Calculated properties

The Cu–F complex (Cu_Zn–F_O) in zincite (ZnO) (charge state +1, Cs symmetry) was studied in DFT-r2SCAN, where its mean distance from F to 3 Zn neighbours (for the defect's F) equals 2.093 Å and its net spin moment equals 1 μB.